{"compound": "Gd3InN", "space_group": "Pm-3m", "system": "(100) surface", "method": "RPBE", "remark": "on the Gd2N side of (100), with the saddle 0.59 eV below the gas", "activation barrier E_a for dissociating gaseous N2 on the surface, calculated with the RPBE functional [eV]": 0.00}
{"compound": "MnCo3Al2", "space_group": "P4/mmm", "system": "(110) surface", "method": "RPBE", "remark": "on (110), next to Co and Mn", "activation barrier E_a for dissociating gaseous N2 on the surface, calculated with the RPBE functional [eV]": 1.02, "RPBE transition-state energy for N2 dissociation [eV]": 1.02}
{"compound": "Y7In3N2", "space_group": "Cmmm", "system": "(010) facet", "method": "RPBE", "remark": "on (010), next to Y", "activation barrier E_a for dissociating gaseous N2 on the surface, calculated with the RPBE functional [eV]": 0.89, "E_ads(dissociated N2, adjacent fragments, RPBE) [eV]": -2.04}
{"compound": "ScTi2N2", "space_group": "R-3m", "system": "(01-15) surface", "method": "RPBE", "remark": "on (01−15), with the saddle 1.73 eV below the gas", "activation barrier E_a for dissociating gaseous N2 on the surface, calculated with the RPBE functional [eV]": 0.00}
{"compound": "Dy4Sb3Se", "space_group": "Cmmm", "system": "(010) facet", "method": "RPBE", "remark": "on the Dy2SbSe side of (010), next to Dy and Sb", "activation barrier E_a for dissociating gaseous N2 on the surface, calculated with the RPBE functional [eV]": 2.69, "E_ads(dissociated N2, adjacent fragments, RPBE) [eV]": 0.55}
{"compound": "YRhCd2", "space_group": "Cmcm", "system": "(010) surface", "method": "RPBE", "remark": "on (010), next to Cd, Rh and Y", "activation barrier E_a for dissociating gaseous N2 on the surface, calculated with the RPBE functional [eV]": 1.30, "RPBE activation energy for N2* dissociation [eV]": 1.55, "RPBE transition-state energy for N2 dissociation [eV]": 1.302, "E_ads(dissociated N2, adjacent fragments, RPBE) [eV]": 0.32}
{"compound": "MgAg2In", "space_group": "Fm-3m", "system": "(110) facet", "method": "RPBE", "remark": "on (110), next to Ag, In and Mg", "activation barrier E_a for dissociating gaseous N2 on the surface, calculated with the RPBE functional [eV]": 4.45, "E_ads(dissociated N2, adjacent fragments, RPBE) [eV]": 3.13, "RPBE transition-state energy for N2 dissociation [eV]": 4.455}
{"compound": "MnGaGe", "space_group": "P4/nmm", "system": "(001) facet", "method": "RPBE", "remark": "on (001), next to Ga and Ge", "activation barrier E_a for dissociating gaseous N2 on the surface, calculated with the RPBE functional [eV]": 4.03, "RPBE transition-state energy for N2 dissociation [eV]": 4.03}
{"compound": "inverse perovskite Ti3InN", "system": "(100) facet", "method": "RPBE", "remark": "on the Ti2N side of (100), with the saddle 1.29 eV below the gas", "activation barrier E_a for dissociating gaseous N2 on the surface, calculated with the RPBE functional [eV]": 0.00}
{"compound": "β-MoB", "system": "(111) facet", "method": "RPBE", "remark": "on (111), next to B and Mo", "activation barrier E_a for dissociating gaseous N2 on the surface, calculated with the RPBE functional [eV]": 1.23, "E_ads(dissociated N2, adjacent fragments, RPBE) [eV]": -0.86}
{"compound": "Co5Al6", "space_group": "P-3m1", "system": "(0001) facet", "method": "RPBE", "remark": "on (0001), next to Al and Co", "activation barrier E_a for dissociating gaseous N2 on the surface, calculated with the RPBE functional [eV]": 1.26, "RPBE activation energy for N2* dissociation [eV]": 1.82, "RPBE transition-state energy for N2 dissociation [eV]": 1.26, "E_ads(dissociated N2, adjacent fragments, RPBE) [eV]": 0.33}
{"compound": "inverse perovskite Ca3TlN", "system": "(100) facet", "method": "RPBE", "remark": "on the Ca2N side of (100), next to Ca and N", "activation barrier E_a for dissociating gaseous N2 on the surface, calculated with the RPBE functional [eV]": 1.95, "RPBE transition-state energy for N2 dissociation [eV]": 1.95}
{"compound": "alpha-MoSi2", "space_group": "I4/mmm", "system": "(110) facet", "method": "RPBE", "remark": "on (110), next to Mo and Si", "activation barrier E_a for dissociating gaseous N2 on the surface, calculated with the RPBE functional [eV]": 1.08, "E_ads(dissociated N2, adjacent fragments, RPBE) [eV]": -0.71}
{"compound": "Ti6GaSi", "space_group": "P-6m2", "system": "(0001) facet", "method": "RPBE", "remark": "on the Ti3Si side of (0001), with the saddle 0.99 eV below the gas", "activation barrier E_a for dissociating gaseous N2 on the surface, calculated with the RPBE functional [eV]": 0.00}
{"compound": "CaLaNi2", "space_group": "Amm2", "system": "(001) facet", "method": "RPBE", "remark": "on the La side of (001), next to La and Ni", "activation barrier E_a for dissociating gaseous N2 on the surface, calculated with the RPBE functional [eV]": 0.55, "RPBE activation energy for N2* dissociation [eV]": 1.16, "RPBE transition-state energy for N2 dissociation [eV]": 0.55, "E_ads(dissociated N2, adjacent fragments, RPBE) [eV]": -1.22}
{"compound": "Mn5GeB2", "space_group": "I4/mcm", "system": "(001) facet", "method": "RPBE", "remark": "on (001), next to Mn", "activation barrier E_a for dissociating gaseous N2 on the surface, calculated with the RPBE functional [eV]": 0.97, "RPBE transition-state energy for N2 dissociation [eV]": 0.97}
{"compound": "Th4AlGe", "space_group": "I422", "system": "(211) facet", "method": "RPBE", "remark": "on the ThAl side of (211), nearest to Al and Th", "activation barrier E_a for dissociating gaseous N2 on the surface, calculated with the RPBE functional [eV]": 0.03}
{"compound": "Mn5Co6Al", "space_group": "Cmmm", "system": "(010) surface", "method": "RPBE", "remark": "on the MnCo side of (010), next to Co and Mn", "activation barrier E_a for dissociating gaseous N2 on the surface, calculated with the RPBE functional [eV]": 0.49, "RPBE activation energy for N2* dissociation [eV]": 0.79, "RPBE transition-state energy for N2 dissociation [eV]": 0.49, "E_ads(dissociated N2, adjacent fragments, RPBE) [eV]": -1.89}
{"compound": "LaCu4Si2", "space_group": "Cmmm", "system": "(041) facet", "method": "RPBE", "remark": "on (041), next to La and Si", "activation barrier E_a for dissociating gaseous N2 on the surface, calculated with the RPBE functional [eV]": 1.55, "RPBE activation energy for N2* dissociation [eV]": 1.68, "RPBE transition-state energy for N2 dissociation [eV]": 1.55, "E_ads(dissociated N2, adjacent fragments, RPBE) [eV]": 0.15}
{"compound": "HfMn3", "space_group": "P3m1", "system": "(10-10) facet", "method": "RPBE", "remark": "on the HfMn2 side of (10−10), nearest to Mn", "activation barrier E_a for dissociating gaseous N2 on the surface, calculated with the RPBE functional [eV]": 0.04}
{"compound": "Hf4N3", "space_group": "R3m", "system": "(10-11) surface", "method": "RPBE", "remark": "on the first side of (10−11), with the saddle 2.65 eV below the gas", "activation barrier E_a for dissociating gaseous N2 on the surface, calculated with the RPBE functional [eV]": 0.00}
{"compound": "WPt", "space_group": "Fd-3m", "system": "(111) facet", "method": "RPBE", "remark": "on the W3Pt side of (111), nearest to W", "activation barrier E_a for dissociating gaseous N2 on the surface, calculated with the RPBE functional [eV]": 0.05}
{"compound": "Hf4CuSi4", "space_group": "C2/m", "system": "(11-2) facet", "method": "RPBE", "remark": "on (11−2), next to Hf and Si", "activation barrier E_a for dissociating gaseous N2 on the surface, calculated with the RPBE functional [eV]": 0.67, "E_ads(dissociated N2, adjacent fragments, RPBE) [eV]": -2.06}
{"compound": "WCo", "space_group": "P6_3/mmc", "system": "(10-10) facet", "method": "RPBE", "remark": "on (10−10), nearest to Co", "activation barrier E_a for dissociating gaseous N2 on the surface, calculated with the RPBE functional [eV]": 0.07}